Simulation summary

Crystal, Symmetry, Theory, Screening wave vector [Å⁻¹]
LiNbO3-type MgTiO3, R3c, a fit to the RPA's screening (on r²SCAN's bands), 1.43
chalcopyrite LiGaSe₂, -, a fit to the RPA's screening (on r²SCAN's bands), 1.17
Ba3SrNb2O9, P-3m1, a fit to the RPA's screening (on r²SCAN's bands), 1.38
Ba₃Ho₂O₆, #139, a fit to the RPA's screening (on r²SCAN's bands), 1.34
K₂Cd₂O₃, #14, a fit to the RPA's screening (on r²SCAN's bands), 1.27
AgZnGaS₃, #122, a fit to the RPA's screening (on r²SCAN's bands), 1.27
karrooite (MgTi2O5), Cmcm, a fit to the RPA's screening (on r²SCAN's bands), 1.37
ScIn₃S₆, #141, a fit to the RPA's screening (on r²SCAN's bands), 1.24
Y₃BiS₆, #11, a fit to the RPA's screening (on r²SCAN's bands), 1.27
SrCa₂O₃, #164, a fit to the RPA's screening (on r²SCAN's bands), 1.42
ZnHfO3, R-3c, a fit to the RPA's screening (on r²SCAN's bands), 1.46
HfSnO₄, #13, a fit to the RPA's screening (on r²SCAN's bands), 1.46